Simulation summary

crystal	symmetry	method	result
NbAlN2	P3m1	PET-OMAD-S (machine-learned potential)	volume 11.7 Å³ per atom
Pt₄S₇Te	R3m, #160	DFT-PBEsol	density 7.311 g/cm³; mean distance to the nearest neighbour 2.394 Å; lattice constant a 7.247 Å; lattice constant c 16.96 Å; mean distance from the Pt site to its 6 nearest neighbours 2.415 Å